Simulation summary

Calculations on CrMoN4Nb2 (C2/m) with BEEF-vdW yield an average DOS within approximately ±0.4 eV of the Fermi level of 0.274 states/eV per atom and a maximum local spin moment of 2.348 μ_B.

With PBEsol, we obtain for Ru2PtCuAl2 (P4/mmm) an average DOS within approximately ±0.4 eV of the Fermi level of 0.819 states/eV per atom.

Calculations on neutral N on the Al site in AlHf2N MAX phase (simulation box of 32 atoms) with r2SCAN+SOC yield an average DOS within approximately ±0.4 eV of the Fermi level of 0.350 states/eV per atom.

Calculations on a Zr atom occupying a Ca lattice site (next to 12 Au and 2 Ca) in Au3BiCa2 (P6/mmm) (1 out of 12) with r2SCAN+SOC (remark: doubtful) yield an average DOS within approximately ±0.4 eV of the Fermi level of 0.349 states/eV per atom.